| crystal | space group | system | functional | remark | result |
|---|---|---|---|---|---|
| NiPY | P63/mmc, No. 194 | C(i) (q = 0) defect, 36-atom cell | PBEsol+DMFT | - | largest lasting moment of a d shell in the paramagnet 0.085 μB; largest instantaneous moment of a d shell 1.056 μB |
| Ge4SeTe3Zn4 | P3m1, No. 156 | - | HSE06 | doubtful: it includes the strain energy of another functional's geometry | energy of mixing from ZnGeTe and ZnGeSe in the P3m1 structure 6.479 meV/atom |
| Ba2Ge3NiPt4 | P-4m2, No. 115 | V(Pt) (q = 0) defect (site 2 of 3), 30-atom cell | PBEsol+DMFT | - | largest lasting moment of a d shell in the paramagnet 0.498 μB; largest instantaneous moment of a d shell 1.030 μB |
| AsIrTe | P21/c, No. 14 | - | PBEsol | - | formation energy -0.4 eV per atom |
| Au5Co | P4/mmm, No. 123 | (110) face, 8.1 Å film | HSE06 | doubtful: the cells may be in different spin or electronic states, so their differences needn't come from the stated change | magnetic moment 0.3 μB per atom |
| Mg2PdSn2 | I41/amd | (001) surface, 9.8 Å film | mBEEF | doubtful | density of states within about 0.2 eV of the Fermi level 0.434 states/eV per atom |
| FePd14Ta | P4/mmm, No. 123 | In(Pd) defect (site 4 of 5), 1 in 28 | r²SCAN | - | lattice constant a 5.618 Å; lattice constant c 7.642 Å; mean distance from the doped site to its 12 nearest neighbours 2.778 Å; change in volume per atom 1.157 % |
| IrNb2Pd | P4/mmm, No. 123 | - | PET-MAD-S 1.6 (machine-learned potential) | - | shear modulus (Hill average) 84.02 GPa; Young's modulus (Hill average) 222.4 GPa; elastic constant C11 348.6 GPa; elastic constant C12 109.5 GPa; elastic constant C13 156.9 GPa; elastic constant C33 347.9 GPa |